Computed values

The (100) face of Sc4GeO8 [C2/m, no. 12] (5.0 Å thick layer) was studied in HSE06 hybrid DFT, where its ionization potential equals 7.12 eV. Within DFT (PBEsol), a neutral carbon-site vacancy (V(C)) (next to 4 Mo, 1 Ta and 1 W) in TaW2Mo3C3 [Cm, no. 8] (27 atoms per supercell, pure elements as reference) is found to have a defect formation energy of 1.10 eV. Within r2SCAN meta-GGA, scandium-site palladium (Pd(Sc)) in wolframite-type ScTaO4 (substituted fraction x = 1/4) is found to have a net spin moment of the cell of 1 μB and a largest spin moment on one atom of 0.640 μB. Within rVV10, a nanosheet of In5GaSe3S3 [Cm, no. 8] (N = 2 layers) is found to have an ionization potential of 5.95 eV. Within r2SCAN meta-GGA, mercury-site zinc (Zn(Hg)) (site 3 of 5) in CdHg5Te6 [P1, no. 1] (substituted fraction x = 1/10) is found to have a substitution energy of -0.63 eV. A neutral Zn vacancy (site 3 of 3) in Y6Zn5Al [Cmmm] (36-atom cell) was studied in BEEF-vdW, where its density of states within about 0.4 eV of the Fermi level equals 0.880 states/eV per atom. Within r2SCAN+SOC, ZrAu2 [I4/mmm, no. 139] is found to have a density of states within about 0.2 eV of the Fermi level of 0.529 states/eV per atom and a mean Fermi velocity of 2.521 10⁵ m/s. Within DFT (PBEsol), titanium-site scandium (Sc(Ti)) (15-fold site) in Ti5Sn3 [P63/mcm, no. 193] (substituted fraction x = 1/20) is found to have a density of states within about 0.4 eV of the Fermi level of 0.901 states/eV per atom. Within HSE06 hybrid DFT, the (101) surface of HfCuGe2 [P4/nmm] (3.5 Å film) (remark: doubtful: it includes the strain energy of another functional's geometry) is found to have a surface energy of 1.53 J/m². Within PET-MAD-S 1.6+D3(BJ) (machine-learned potential), the (110) face of fluorite-type RaF2 (9.0 Å thick layer) is found to have a surface energy of 0.55 J/m². Within HSE06 hybrid DFT, the (10-10) face of La2Rh3Zn [P63/mmc, no. 194] (14.5 Å thick layer) (remark: doubtful: it includes the strain energy of another functional's geometry) is found to have a surface energy of 1.29 J/m². A neutral As vacancy (site 4 of 4) in Al7P3As4 [R3m] (42-atom cell) was studied in HSE06 hybrid DFT (remark: doubtful), where its calculated widest gap near the Fermi level equals 0.803 eV, its net spin moment of the cell equals 0.500 μB and its largest spin moment on one atom equals 0.031 μB.